DFT results

AuInS2 (P3m1); PBE+D3(BJ); formation energy from the elements -0.26 eV atom⁻¹
ordered MoS₀.₅Te₁.₅ (P-3m1); DFT-LDA (remark: doubtful: it includes the strain energy of another functional's geometry); formation energy from the elements -0.39 eV atom⁻¹